Sn7S2Se2Te3 [R-3m, No. 166], under biaxial strain of +2.4% in the (0001) plane by PBEsol → E(ε) − E(0) 7.145 meV per atom, average in-plane stress (σ_xx + σ_yy)/2 (tensile > 0) 1.734 GPa
Co-Ni-Ag compound Co8NiAg [P3m1, No. 156], under biaxial strain of +3% in the (11-20) plane by EAM (force field) → E(ε) − E(0) 16.51 meV per atom, average in-plane stress (σ_xx + σ_yy)/2 (tensile > 0) 7.456 GPa
SO2 [Aea2, No. 41], ε = +1.6% along [100], all other strain components zero by PET-OMat-S+D3(BJ) (machine-learned potential) → E(ε) − E(0) 0.259 meV per atom, longitudinal stress in uniaxial tension (+) or compression (−) 0.288 GPa
NaSrRhF6 [P312], +1.6% biaxial strain in the (0001) plane by PET-MAD-S 1.6 (machine-learned potential) → E(ε) − E(0) 1.300 meV per atom, average in-plane stress (σ_xx + σ_yy)/2 (tensile > 0) 0.863 GPa
scheelite-type YVO4 [I41/a], -2.4% biaxial strain in the (100) plane by r²SCAN → E(ε) − E(0) 10.33 meV per atom, average in-plane stress (σ_xx + σ_yy)/2 (tensile > 0) -5.585 GPa
Rh-Sn compound RhSn2 [I4/mcm, No. 140], under biaxial strain of +2% in the (001) plane by MACE-MPA-0 (machine-learned potential) → E(ε) − E(0) 11.23 meV per atom, average in-plane stress (σ_xx + σ_yy)/2 (tensile > 0) 4.309 GPa
Sc6Lu2SbAs7 [Imm2, No. 44], +1% [010] uniaxial strain by PET-MAD-S 1.6 (machine-learned potential) → E(ε) − E(0) 1.102 meV per atom, longitudinal stress in uniaxial tension (+) or compression (−) 1.654 GPa
tungsten oxide WO3 [P4/nmm, No. 129], shear strain of +2.25% between the [100] and [001] directions by MACE-MPA-0 (machine-learned potential) → E(ε) − E(0) 1.402 meV per atom, shear stress σ_s 1.375 GPa
perovskite BiSrO3, shear strain of +2.25% between the [100] and [010] directions by r²SCAN → E(ε) − E(0) 1.566 meV per atom, shear stress σ_s 1.438 GPa
RbMgCuTe2 [I-4m2], +3% uniaxial strain along [110] by PBEsol → E(ε) − E(0) 1.957 meV per atom, longitudinal stress in uniaxial tension (+) or compression (−) 0.734 GPa
Co-Ga compound Co5Ga6 [Immm, No. 71], +2% [100] uniaxial strain by PET-OMat-S (machine-learned potential) → E(ε) − E(0) 3.107 meV per atom, longitudinal stress in uniaxial tension (+) or compression (−) 3.920 GPa
GeI3 [R-3, No. 148], under biaxial strain of +3% in the (10-10) plane by r²SCAN+D3(BJ) → E(ε) − E(0) 3.168 meV per atom, average in-plane stress (σ_xx + σ_yy)/2 (tensile > 0) 0.407 GPa